crystal & symmetry & method & result \\
\hline
Ti$_{4}$Hf$_{2}$C$_{3}$N & C2, monoclinic & r2SCAN & mean separation ⟨d⟩ between nitrogen and its 6 closest neighbors 2.161 angstrom; mean separation ⟨d⟩ between carbon and its 6 closest neighbors 2.170 angstrom \\
ordered In$_{0.4}$Sc$_{0.6}$N & C2/m, monoclinic & r2SCAN & mean separation ⟨d⟩ between nitrogen and its 6 closest neighbors 2.283 angstrom \\
Al$_{3}$Hf$_{6}$CN$_{2}$ & C2/m, monoclinic & r2SCAN & mean separation ⟨d⟩ between nitrogen and its 6 closest neighbors 2.245 angstrom; mean separation ⟨d⟩ between carbon and its 6 closest neighbors 2.245 angstrom \\
Sc$_{3}$In$_{2}$P$_{2}$N$_{3}$ & C2/m, monoclinic & r2SCAN & mean separation ⟨d⟩ between nitrogen and its 6 closest neighbors 2.436 angstrom; mean separation ⟨d⟩ between phosphorus and its 6 closest neighbors 2.636 angstrom \\